Calculated properties

Calculations on tetragonal TlPaO4 (I4_1/a) with r²SCAN yield a calculated band gap of 2.14 eV. With r²SCAN, we obtain for Ti8N9 (I4/mmm) a heat of formation of -1.87 eV atom⁻¹.